DFT-HSE06 gives a neutral Cu vacancy (10-fold site) in CaCuO2 [Cmmm] (32-atom cell) a DOS within ~0.4 eV of E_F of 0.163 states/eV per atom.
DFT-r2SCAN gives W substituting for Pt in NiAs-type PtSn [P63/mmc] (1 in 16) a DOS within ~0.4 eV of E_F of 0.392 states/eV per atom.
vdW-DF3-opt2 gives CdI2-type ZrTe2 (remark: doubtful) a DOS within ~0.4 eV of E_F of 0.318 states/eV per atom.
DFT (LDA) gives a platinum substitutional on palladium (Pt_Pd) (site 3 of 5) in WPd12Sn3 [P4/mmm] (8.33% Pt-doped) a DOS within ~0.4 eV of E_F of 0.519 states/eV per atom.
MVS gives TiMo3N4 [P63/mmc] a DOS within ~0.4 eV of E_F of 0.448 states/eV per atom.
DFT-HSE06 predicts that Au4In10Bi [P-1] has a DOS within ~0.4 eV of E_F of 0.318 states/eV per atom.
r²SCAN+SOC predicts that a gold substitutional on palladium (Au_Pd) in BaPd2Cu3 [P6/mmm] (sublattice concentration 1/12) has a DOS within ~0.4 eV of E_F of 0.284 states/eV per atom.
DFT-HSE06 gives a nitrogen substitutional on boron (N_B) in La3Pt9ZnB2 [P-3m1] (sublattice concentration 1/4) a DOS within ~0.4 eV of E_F of 0.175 states/eV per atom.
DFT-PBEsol gives a cadmium substitutional on molybdenum (Cd_Mo) in majindeite (Mg2Mo3O8) (sublattice concentration 1/6) (remark: doubtful: this method may have relaxed the cell to another structure than the given one) a DOS within ~0.4 eV of E_F of 0.094 states/eV per atom.
mBEEF gives Tl substituting for In in LaInAl [Pnma] (25% Tl) a DOS within ~0.4 eV of E_F of 0.644 states/eV per atom.
DFT-HSE06 predicts that an arsenic substitutional on phosphorus (As_P) in LaTiPO [P4/nmm] (sublattice concentration 1/8) has a DOS within ~0.4 eV of E_F of 0.329 states/eV per atom.
DFT-HSE06 predicts that TiNb2Al9 [Fmmm] has a DOS within ~0.4 eV of E_F of 0.232 states/eV per atom.
DFT-HSE06 predicts that Sn3GeSi10 [Cm] has a DOS within ~0.4 eV of E_F of 0.041 states/eV per atom.
DFT-r2SCAN gives an indium substitutional on tin (In_Sn) (site 1 of 2) in MoReSn2S8 [P1] (sublattice concentration 1/6) a DOS within ~0.4 eV of E_F of 0.338 states/eV per atom.
rMS-RPBEl gives Ag substituting for Pt (next to 3 Al and 6 Hf) in HfPtAl [P-62m] (1 in 9) a DOS within ~0.4 eV of E_F of 0.379 states/eV per atom.
r²SCAN-L gives Mg2Rh3Ge2 [R-3m] a DOS within ~0.4 eV of E_F of 0.412 states/eV per atom.